Simulation summary

According to hybrid DFT (HSE06), PtS [P42/m] has a net magnetization of 0.00 μB per atom.

At the DFT (r2SCAN) level, Ir3Ti2Li [#164] shows a net magnetization of 0.00 μB per atom.

At the hybrid DFT (HSE06) level, normal spinel manganese gallate shows a net magnetization of 0.00 μB per atom.

At the r2SCAN+rVV10 level, silicon monotelluride [#160] shows a net magnetization of 0.00 μB per atom.

At the DFT (r2SCAN) level, η-Sn4Au [#68] shows a net magnetization of 0.00 μB per atom.

According to r2SCAN+rVV10, Be2Lu2SiO7 [#113] has a net magnetization of 0.00 μB per atom.

According to HSE06+D3, MgZn2N2 [P-3m1] has a net magnetization of 0.00 μB per atom.

According to hybrid DFT (HSE06), GaAl3As4 [P-43m] has a net magnetization of 0.00 μB per atom.